Computed values

Rh5Co (No. 123) / PET-OMat-S (machine-learned potential) / volume: 13.6 Å³ per atom